DFT results

formula; system; theory; Y-Cl distance at the transition state (a bond that the reaction forms) [Å]; O-H distance at the transition state (a bond that the reaction forms) [Å]; chlorine–hydrogen separation in the transition state for the bond that breaks [Å]; O-Y distance at the transition state (a bond that the reaction breaks, shortest of 3) [Å]; O-Y distance at the transition state (a bond that the reaction breaks, longest of 3) [Å]
pristine (111) facet of bixbyite-phase Y2O3; "etch step *Y + *OH + HCl(g) → *Y-Cl + H2O(g) (HCl turning OH into H2O; once the site has reacted with 1 HCl), A_cell = 1.94 nm²"; r2SCAN+rVV10; 3.21; 1.44; 1.39; 2.41; 2.88